{"compound": "Pb2AlTaO6", "space_group": "P4/mmm", "method": "rev-vdW-DF2", "direction-averaged hole mass m_h (harmonic mean) [mₑ]": 0.492}
{"compound": "PbCdSSe", "space_group": "P3m1", "system": "with the lattice vectors of PbZnSSe", "method": "GLLB-SC", "direction-averaged hole mass m_h (harmonic mean) [mₑ]": 0.395}